Computed values

HSEsol predicts that CsHgTlCl6 (space group No. 149) (+1% uniaxial strain along [11-20]) has a calculated E_g (direct) of 3.290 eV. DFT (LDA) predicts that Zn2PN3 (space group No. 64) has a hole effective mass (harmonic mean over directions) of 1.178 m₀.